Formula	Case	Functional	Remark	Energy of the transition state less that on the clean surface, both relative to the gas [eV]
the reaction MoCl5* → MoCl4* + Cl* on Mo(321) precovered with 5.4 Si per nm²	1.11 nm² cell	rev-vdW-DF2	this method missed its lab check on clean surfaces' barriers; the clean surface was searched harder than the layer; the clean surface's value is doubtful	2.84
CH3OH* → CH2OH* + H* step on the (10-15) facet of Ru precovered with 1.2 DMPD per nm²	1.69 nm² cell, dmpd: 2,4-dimethylpentadienyl	rev-vdW-DF2	this method missed its lab check on clean surfaces' barriers; the clean surface's cell may differ in width	0.19
Ir(acac)3* -> Ir(acac)2* + acac* on Ir(111), CH3 precoverage 3.7 per nm²	1.61 nm² cell, acac: acetylacetonate	RPBE//rev-vdW-DF2	the clean surface was searched harder than the layer; DFT didn't follow the whole path; the clean surface's value is doubtful	2.15
reaction Rh(EtCp)(cod)* → Rh(EtCp)* + cod* on Rh(211) precovered with 1.1 (EtCp) per nm²	1.78 nm² cell, cod: 1,5-cyclooctadiene	optB88-vdW//rev-vdW-DF2	the same calculation in rev-vdW-DF2 missed its lab check on clean surfaces' barriers; the clean surface was searched harder than the layer; DFT didn't follow the whole path; the clean surface's value is doubtful	0.25
elementary step SiHCl3* → SiHCl2* + Cl* over Co/Si-terminated CoSi(100) with 20.5 Co adatoms per nm²	lateral cell area: 1.17 nm²	rev-vdW-DF2	this method missed its lab check on clean surfaces' barriers; it binds differently on the clean surface; further bonds break past the saddle	0.62